Calculated properties

Ga5PAs3Sb (R3m)
functional: HISS
volume: 23.0 Å³/atom

CuSiP2 (I-42d)
functional: LDA
volume: 17.2 Å³/atom